Simulation summary

optB88-vdW//rev-vdW-DF2 predicts that Ti(CH3CH(CH3)O) adsorbed on Si/Ti-terminated C54-TiSi2(131) (axes a < b < c) (remark: the same calculation in rev-vdW-DF2 missed its lab check) has an energy of formation from Ti(s), CH4(g), H2O(g) and H2(g) of -0.31 eV. RPBE on PBEsol geometries predicts that Mo-site W at an edge dislocation with b ∥ ⟨100⟩ in molybdenum (Mo) [Im-3m, no. 229] (Burgers vector ⟨100⟩, line along ⟨011⟩, glide plane (011), one defect per 8.9 Å of line) (remark: the same calculation in r2SCAN missed its lab check in other metals; only the best place tried, as it's hardly bound or is repelled) has a binding energy to the dislocation (positive = attractive) of -0.01 eV. r2SCAN ΔSCF gives an O atom (neighbours Ga at 1.90 Å (which has 5 O), In at 2.20 Å (5 O), In at 2.23 Å (6 O), In at 2.34 Å (5 O); 3.64 Å from the defect) at an O vacancy holding one H (charge -1; as H on metal; the missing O was bonded to 1 In and 2 Ga; nearest metals Ga at 1.9 Å, Ga at 2.0 Å, In at 2.2 Å, In at 3.1 Å and Ga at 3.2 Å) in amorphous In-Ga oxide (In:Ga = 1:1) (remark: not checked against measurements; a learned potential made the glass; it may ionize in a larger cell; metals trap two of the electrons, and in HSE06 such forms are almost never as stable as charge +1; without the cell's charged background, about 0.2 eV higher per unit of positive charge) an oxygen 1s core-level binding energy minus its mean value in the film without defects of -0.49 eV. r²SCAN predicts that an In atom (bonded to 6 O; 3.26 Å from the defect) at interstitial H (charge -1; as a hydroxyl; nearest metals Zn at 2.2 Å, In at 2.4 Å, In at 2.6 Å, Ga at 2.7 Å and Zn at 3.2 Å) in amorphous In-Ga-Zn oxide (In:Ga:Zn = 4:1:1) (remark: such values missed their lab check, which had only other elements; a learned potential made the glass; the structure isn't a minimum in HSE06; metals trap two of the electrons, and in HSE06 such forms are almost never as stable as charge +1; includes a lasting rearrangement of the glass) has a C_Q(¹¹⁵In) of 98 MHz and a η_Q of 0.20. r²SCAN predicts that an isolated [0001] nanowire with a diameter of 1 nm, made of osmium (Os) [P6_3/mmc, no. 194] (24 atoms per repeat) has a N_broken/N_bulk for bonds no longer than 3.21 Å in the ideal cut of 25 % and a share of atoms with fewer nearest neighbours than in the bulk (ideal cut) of 75 %. optB88-vdW//rev-vdW-DF2 predicts that the (111) facet of Al3Sc, Al/Sc-terminated, with adsorbed CH3O (1.16 nm² cell) (remark: not checked against measurements; the surface itself rearranges; at best metastable in rev-vdW-DF2; may be far too high, as forms that rebuild the surface were set aside) has a mean formation energy per adsorbate at 12.1 per nm², referenced to CH4(g), H2O(g) and H2(g) of 0.06 eV. dielectric-dependent range-separated hybrid r2SCAN gives H on S's site in free-standing monolayer 1T-HfS2 an equilibrium charge state at midgap of 1 e, a highest stable charge state of 1 e and a lower end of the range of stable charges of 0.00 e. r2SCAN+rVV10 gives BCl3 on freestanding 1L-WSe2 (coverage 0.66 per nm², intact) (remark: not checked against measurements) an E_ad (negative values indicate attraction to the surface) of -0.36 eV. LAK + Landauer transport predicts that the Σ7 (321)[-111] symmetric tilt grain boundary in fcc Rh (remark: the same calculation in r2SCAN missed its lab check) has a RA of 0.495 fΩ m², an average electron reflection coefficient of 53.5 % and a Landauer–Büttiker conductance per unit area of 1.081 ×10¹⁵ S/m². r²SCAN predicts that an O atom (bonded to 3 In and 1 Ga; 3.86 Å from the defect) at an O vacancy (charge +2; the missing O was bonded to 1 In and 3 Zn; nearest metals Zn at 2.0 Å, In at 2.2 Å, Zn at 2.4 Å, Zn at 2.7 Å and Zn at 3.3 Å) in InGaZnO4 in the amorphous phase (remark: not checked against measurements; a learned potential made the glass; includes a lasting rearrangement of the glass; without the cell's charged background, about 0.2 eV higher per unit of positive charge; with the core hole its sign may differ) has an initial-state O 1s core-level binding energy shift relative to the O average in the defect-free film of -0.07 eV and an initial-state O 1s core-level binding energy shift relative to the same atom in the defect-free structure of -0.06 eV. PBE0-D3(BJ)//ωB97X-D3(BJ) predicts that the gas-phase dissociative electron attachment e⁻ + RhBr3 → RhBr2⁻ + Br (remark: not checked against measurements; a ground state's spin is unsure) has a thermochemical threshold E_th(0 K) of -1.59 eV. PBEsol + non-self-consistent spin-orbit coupling gives a free-standing (110) slab, 1.11 nm thick, of platinum (Pt) [Fm-3m, no. 225] (8 atomic layers) a density of states at the Fermi level of 1.84 states/(eV atom). RPBE//rev-vdW-DF2 predicts that an adlayer of dmbd on Ru(10-11) (0.93 nm² cell, dmbd: 2,3-dimethylbutadiene) (remark: not checked against measurements; a forced packing, past saturation) has an average adsorption energy per adsorbate at a coverage of 4.3 nm⁻² (negative if bound) of 1.22 eV. HSE06//r2SCAN+rVV10 gives the reaction OH(surface) + HCl(g) → Cl(surface) + H2O(g) on hydroxylated bixbyite In2O3 (111) surface, bridging OH density 3.4 nm⁻², following replacement of 3.4 OH nm⁻² by Cl (1.78 nm² cell) (remark: not checked against measurements) a mean differential reaction energy over the range from zero to this coverage of -0.72 eV and a mean reaction energy between 2.3 nm⁻² and this coverage of -0.38 eV. r2SCAN+rVV10 gives layered hexagonal (held flat) ZnO with Mg on 16.7% of the cation sites (clamped to the wurtzite phase's (0001) plane at -1% biaxial strain, one quasi-random Zn40Mg8O48 cell) (remark: the same calculation in HSE06 missed its lab check) a calculated energy gap (counting any defect levels) of 2.0 eV. PBEsol predicts that La2O3 [P-3m1] (A-type structure, in tension along [10-10], other stresses relaxed) (remark: not checked against measurements) has an engineering tensile strain at peak stress of 23.8 %. B2GP-PLYP-D3(BJ)//ωB97X-D3(BJ) predicts that gaseous AlHF2 (name: difluorohydridoaluminium) (remark: not checked against measurements) has an adiabatic electron affinity of 0.47 eV and an anion vertical detachment energy of 1.47 eV. PBE0-D3(BJ)/SMD//B3LYP-D4 with 12 explicit outer waters predicts that the aqueous-phase complexation of [BiF4(H2O)]⁻ with F⁻ yielding [BiF5]²⁻ and H2O (remark: the same calculation in ωB97M-V/SMD missed its lab check; the method's mean absolute error on like measurements is 2.2 log units) has a common logarithm of the equilibrium binding constant at 25 °C of -0.4. HSE06 (relaxed in HSE06) predicts that V_O in amorphous In-Zn-O (In:Zn = 1:3 at. ratio) (153-atom sample no. 2, Fermi level at the conduction band minimum, against ½O2) (remark: a learned potential made the glass; not checked against measurements) has an E_form (q = +2, most stable site) of 1.64 eV and an E_form (q = 0, most stable site) of 2.67 eV. r2SCAN on r2SCAN+rVV10 geometries gives an O atom (in CHO2; bonded to C, and to Zr of the surface; one of 2 alike) of reacted HCOOH (split into CHO2 (on Zr) and H (on O)) on hydroxylated monoclinic ZrO2(-111) surface (4.5 bridging OH/nm²) (coverage 0.75 per nm²) (remark: other products may be lower) a Bader atomic charge q(O) in the electronic ground state of -1.23 e, a Q_Bader of O (final state, incl. core-hole charge) of -0.71 e, an adsorbate's uptake of Bader electrons in response to core ionisation (overstates the charge transfer) of 0.21 and a difference between the highest and lowest initial-state O 1s shifts of like atoms of 0.14 eV. rev-vdW-DF2//r2SCAN+rVV10 predicts that AlMe2Cl adsorbed on α-quartz SiO2(0001) with 9.7 F per nm² (coverage 0.70 per nm², intact) (remark: not checked against measurements; counts from the monomer, though the vapour can be largely dimers; at best metastable, as a reacted form is lower in r2SCAN+rVV10) has an E_ad (negative values indicate attraction to the surface) of -0.42 eV. ωB97M-V without VV10//ωB97X-D3(BJ) predicts that gaseous TiCl(NH2)2 (name: diamidochlorotitanium) has an electric dipole moment of 3.19 D. HSE06 gives a nitrogen self-interstitial in wurtzite aluminum nitride (charge +2, spin 1/2, about C1 symmetry, nucleus: Al with 4 N at 1.83 to 1.95 Å, 2.75 Å from the atom with the most spin) (remark: the isotropic part lacks core polarization) a ²⁷Al isotropic hyperfine coupling constant of 48.3 MHz and a ²⁷Al anisotropic hyperfine constant b (A∥ = a + 2b) of 8.48 MHz. r²SCAN gives a Ga atom (bonded to 5 O; to 4 O without the defect; 2.71 Å from the defect) at interstitial H (charge -1; as a hydroxyl; nearest metals Zn at 2.5 Å, Zn at 2.5 Å, Zn at 2.6 Å, Ga at 2.7 Å and In at 2.8 Å) in amorphous oxide with a metal composition of In:Ga:Zn = 1:1:2 (remark: such values missed their lab check; a learned potential made the glass; metals trap two of the electrons, and in HSE06 such forms are almost never as stable as charge +1; includes a lasting rearrangement of the glass) a quadrupole interaction constant C_Q of the ⁷¹Ga nucleus of -10.8 MHz and a η_Q of 0.12. ωB97X-D3(BJ) predicts that gaseous CHBr⁺ (doublet, cation of: bromomethylene) has a Hirshfeld charge q(C) of 0.25 e, a Hirshfeld charge q(H) of 0.18 e, a Hirshfeld charge q(Br) of 0.58 e, an integrated spin density on the C atom (Hirshfeld partitioning) of 0.72, an integrated spin density on the H atom (Hirshfeld partitioning) of 0.06 and an integrated spin density on the Br atom (Hirshfeld partitioning) of 0.22. HSE06 on r2SCAN geometries gives an O atom (bonded to 4 In; 3.76 Å from the defect) at interstitial H (charge +1; as a hydroxyl; nearest metals Zn at 2.5 Å, In at 2.7 Å, In at 2.8 Å, In at 3.2 Å and In at 3.2 Å) in amorphous oxide with a metal composition of In:Ga:Zn = 2:1:1 (remark: such values missed their lab check; a learned potential made the glass) a ¹⁷O NMR quadrupolar coupling parameter C_Q of 3.79 MHz. rev-vdW-DF2 gives 8L WS2 (AbA BcB CaC AbA BcB CaC AbA BcB stacking) (sites lettered from the bottom, anions in capitals) (remark: not checked against measurements) a van der Waals gap between the facing atomic planes of layers 1 and 2 from the bottom of 3.051 angstrom, a van der Waals gap between the facing atomic planes of layers 2 and 3 from the bottom of 3.050 angstrom, a van der Waals gap between the facing atomic planes of layers 3 and 4 from the bottom of 3.050 angstrom, a van der Waals gap between the facing atomic planes of layers 4 and 5 from the bottom of 3.050 angstrom, a van der Waals gap between the facing atomic planes of layers 5 and 6 from the bottom of 3.050 angstrom and a van der Waals gap between the facing atomic planes of layers 6 and 7 from the bottom of 3.050 angstrom. PBEsol (partly with r2SCAN force constants) + T-matrix and Boltzmann transport predicts that O on C's site in 4H-SiC [P63mc] (4H polytype, hexagonal (h) C site, neutral, O relaxed off the site, 1e20 defects/cm³) (remark: the same calculation in r2SCAN missed its lab check; from a small supercell, whose images affect the defect strongly) has a κ_lat perpendicular to c at room temperature of 161 W/mK and a c-axis lattice thermal conductivity κ_L at room temperature of 152 W/mK. PBEsol on r2SCAN geometries gives glide on (111) with slip vector 1/6[11-2] in indium arsenide (InAs) [F-43m, no. 216] (in the glide set) (remark: not checked against measurements) an unstable stacking fault energy γ_usf with relaxation only normal to the slip plane of 1031 mJ/m² and a γ-surface energy at the full slip vector, atoms relaxed only perpendicular to the slip plane of 35.3 mJ/m². PBEsol on r2SCAN geometries predicts that C on Ga's site at the coherent twin boundary on (111) in GaSb [F-43m] (a rotation twin, charge +1) (remark: not checked against measurements) has a dopant segregation energy at the site closest to the fault plane, taken from the side of the polar fault with the lower dopant energy, negative values meaning segregation is favored of -0.002 eV and a dopant segregation energy at the most favorable site near the fault, taken from the side of the polar fault with the lower dopant energy, negative values meaning segregation is favored of -0.029 eV. B2GP-PLYP-D3(BJ)//ωB97X-D3(BJ) gives the gas-phase ion-pair formation e⁻ + AlMeBr → AlMe⁺ + Br⁻ + e⁻ (remark: not checked against measurements) a thermochemical threshold E_th(0 K) of 7.40 eV. LAK on r2SCAN geometries gives an O atom (bonded to 1 In, 1 Ga and 1 Zn; 3.06 Å from the defect) at an O vacancy (charge 0; the missing O was bonded to 2 In and 2 Zn; nearest metals Zn at 1.7 Å, In at 1.8 Å, In at 2.0 Å, Zn at 2.4 Å and Zn at 3.1 Å) in amorphous oxide with a metal composition of In:Ga:Zn = 5:1:6 (remark: such values missed their lab check; a learned potential made the glass; the sign means little, as η is near 1) a ¹⁷O NMR quadrupolar coupling parameter C_Q of -3.46 MHz.